hydroxyl-covered hexagonal La<sub>2</sub>O<sub>3</sub>(0001) bearing 10.0 OH groups per square nanometer, surface O atom (bonded to 2 H and La; donating an H bond to O; 0.7 Å above the adsorbate-free surface's top heavy atom) beside reacted SiHCl3 (split into Cl2HSi (on O) and Cl (on La)), coverage 0.83 per nm² by PBEsol ΔSCF on r2SCAN+rVV10 geometries (remark: its lab check passed, but had no case like this; one of several forms of this termination; the surface is metastable, as it has a lower form; other products may be lower; a little less sure, as it converged slowly) -> BE(O 1s) relative to E<sub>vac</sub> of the surface prior to adsorption (single-line experimental calibration) 536.04 eV
clean (001)-oriented C54 TiSi<sub>2</sub> surface, O atom (in C6O5W; bonded to C; O-C 1.14 Å) of reacted W(CO)6 (split into C6O5W (on Si and Ti) and O (on Si and Ti)), coverage 0.64 per nm² by r2SCAN ΔSCF on r2SCAN+rVV10 geometries (remark: its lab check passed, but had no case like this; the thin slab distorts; the surface is metastable, as it has a lower form; other products may be lower) -> O 1s binding energy (referenced to the Fermi level, calibrated to one measured line) 533.33 eV
clean m-HfO<sub>2</sub>(-111), O atom (in C11H10Co2O5; bonded to C, and to Hf of the surface; one of 2 alike) of the adsorbed product of the step CCTBA → CO* + C11H10Co2O5* (CCTBA dissociates at its Co-C bond), coverage 0.76 per nm² by r2SCAN ΔSCF on r2SCAN+rVV10 geometries (remark: its lab check passed, but had no case like this; the product may have lower forms; less sure, as electrons probably drifted into a level that the hole pulls down) -> BE(O 1s) relative to E<sub>vac</sub> of the surface prior to adsorption (single-line experimental calibration) 538.99 eV, ΔE<sub>B</sub>(O 1s) relative to the substrate line 3.51 eV, final-state contribution to the O 1s core-level shift relative to the substrate peak 0.53 eV
bare amorphous Al2O3, surface O atom (bonded to 2 Al, and to Zr of the adsorbate; 0.2 Å above the adsorbate-free surface's top heavy atom; one of 2 alike) beside reacted ZrCl4 (split into Cl3Zr (on Al and O) and Cl (on Al)), coverage 0.90 per nm² by PBEsol ΔSCF on r2SCAN+rVV10 geometries (remark: its lab check passed, but had no case like this; one small patch, and a learned potential made the glass; other products may be lower) -> BE(O 1s) relative to E<sub>vac</sub> of the surface prior to adsorption (single-line experimental calibration) 537.26 eV, ΔE<sub>B</sub>(O 1s) relative to the substrate line 0.37 eV
hydroxylated anatase TiO2(001), with 4.7 terminal OH per nm², surface O atom (bonded to Ti; accepting an H bond from N, accepting 2 H bonds from O; 0.2 Å below the adsorbate-free surface's top heavy atom) beside reacted HNMe2 (turned into C2H8N (with H from the slab, with no bond to the surface)), coverage 0.78 per nm² by HSE06 ΔSCF on r2SCAN+rVV10 geometries (remark: the real surface's full reconstruction is left out; other products may be lower) -> BE(O 1s) relative to E<sub>vac</sub> of the surface prior to adsorption (single-line experimental calibration) 535.30 eV, ΔE<sub>B</sub>(O 1s) relative to the substrate line -0.46 eV
OH-terminated m-ZrO<sub>2</sub>(-111) (4.5 bridging OH nm⁻²), surface O atom (bonded to H and Zr; accepting an H bond from O; 0.3 Å above the adsorbate-free surface's top heavy atom) beside intact adsorbed Ti(NMe2)4, coverage 0.75 per nm² by r2SCAN ΔSCF on r2SCAN+rVV10 geometries (remark: its lab check passed, but had no case like this; a bond of the surface opens) -> BE(O 1s) relative to E<sub>vac</sub> of the surface prior to adsorption (single-line experimental calibration) 535.37 eV, ΔE<sub>B</sub>(O 1s) relative to the substrate line 0.71 eV, initial-state component of the O 1s binding energy shift with respect to the substrate line -0.29 eV, final-state contribution to the O 1s core-level shift relative to the substrate peak 1.00 eV
α-cristobalite SiO<sub>2</sub>(101) surface with 2.4 OSi(CH3)3 and 2.4 OH groups per nm², O atom (in a molecule with no bond to the surface; bonded to H and C; accepting an H bond from O, donating an H bond to O) of intact adsorbed BuOH, coverage 0.61 per nm² by HSE06 ΔSCF on r2SCAN+rVV10 geometries (remark: its lab check passed, but had no case like this; one of several forms of this termination) -> BE(O 1s) relative to E<sub>vac</sub> of the surface prior to adsorption (single-line experimental calibration) 537.44 eV, ΔE<sub>B</sub>(O 1s) relative to the substrate line 0.21 eV
hydroxylated (0001) slab of wurtzite ZnO (bridging OH: 5.6 nm⁻²), surface O atom (bonded to 2 Zn, and to Ga of the adsorbate; 0.2 Å above the adsorbate-free surface's top heavy atom) beside the adsorbed product of the step O-GaMe2* + H2O → O-GaMe(OH)* + CH4 (earlier: GaMe3 binds at O-H and loses Me as CH4), coverage 0.92 per nm² by HSE06 ΔSCF on r2SCAN+rVV10 geometries (remark: its lab check passed, but had no case like this; the slab has an unscreened polarization field; the slab's own field lowers the top's lines by roughly 0.2 eV against the substrate's; the product may have lower forms) -> BE(O 1s) relative to E<sub>vac</sub> of the surface prior to adsorption (single-line experimental calibration) 532.45 eV, ΔE<sub>B</sub>(O 1s) relative to the substrate line -0.66 eV